First-principles data

PdRuSi2 in P21/m, +2% biaxial strain in the (001) plane, other dimensions held
functional: PBE
energy relative to the unstrained cell: 13.25 meV/atom
mean in-plane stress, positive in tension: 7.181 GPa

polar orthorhombic HfO₂ in Pca2₁
functional: PBEsol
hole mass (harmonic mean over directions): 1.899 m_e

MoS₂, two-dimensional structure
functional: HSE06
calculated smallest direct gap: 2.153 eV

AlInMgO₄ in R3m, under an applied pressure of 4.5 GPa
functional: PBE
static dielectric constant: 8.8